Simulation summary

Crystal, Symmetry, Theory, Remark, net magnetization [μB per atom]
BaPtH6, R-3m, r²SCAN, -, 0.00
orthorhombic F6MnSn2, "Ccc2, #37", r²SCAN, -, 0.00
zinc-blende InP, F-43m, r²SCAN, -, 0.00
Ba2ZrTiS6, I4, r2SCAN+rVV10, -, 0.00
orthorhombic CuO2Rb, "Cmcm, #63", r²SCAN, -, 0.00
Li2MgIn, F-43m, r²SCAN, -, 0.00
1T-titanium disulfide, -, optB86b-vdW, -, 0.00
tetragonal B10C2KNa, "I4/m, #87", r²SCAN, -, 0.00
hexagonal Au2Ba2GeSi, "P-6m2, #187", r²SCAN, -, 0.00
trigonal CaCuITe, "P-3m1, #164", HSE06+D3, -, 0.00
cubic NiPSi, "P213, #198", r²SCAN, -, 0.00
trigonal BeGeLi4Si2, "P3m1, #156", r²SCAN, -, 0.00
tetragonal LaPtRuSi2, "I-4m2, #119", r²SCAN, -, 0.00
trigonal B4CdLi4, "P-3m1, #164", r²SCAN, -, 0.00
monoclinic CuNiO2, "C2/m, #12", r2SCAN+U, -, 0.00
rhombohedral FGeI3, "R3m, #160", r2SCAN+rVV10, -, 0.00
monoclinic aluminum tantalate, "C2/m, #12", r²SCAN, -, 0.00
CsGeF3, R3m, r2SCAN+rVV10, -, 0.00
tetragonal BiTe2, "P4/nmm, #129", r2SCAN+rVV10, -, 0.00
orthorhombic Ca2O4Ta, "Pbca, #61", r2SCAN+rVV10, the magnetic order is undecided, 0.11
LaCoBN, P4/nmm, r²SCAN, -, 0.00
orthorhombic F5KO8Ta4, "C2221, #20", r²SCAN, -, 0.00
delafossite AgRhO2, R-3m, r2SCAN+rVV10, -, 0.00
monoclinic Br3I2Li5, "C2/m, #12", r2SCAN+D4, -, 0.00
trigonal B4HOs4, "P-3m1, #164", r²SCAN, -, 0.00
orthorhombic yttrium fluoroselenide, "Pnma, #62", r2SCAN+D4, -, 0.00
A15 niobium-germanium, -, r²SCAN, the magnetic order is undecided, 0.14
orthorhombic As2NbTi3, "Immm, #71", r²SCAN, -, 0.00
tetragonal AgBa2LiTe4, "P-4m2, #115", r2SCAN+rVV10, -, 0.00
rhombohedral cobalt oxyhydroxide, "R3m, #160", r²SCAN, -, 0.00
cubic In2PdPt, "Fm-3m, #225", GGA-PBEsol, -, 0.00
tetragonal Be4O5Pd, "P42/mmc, #131", r²SCAN, -, 0.00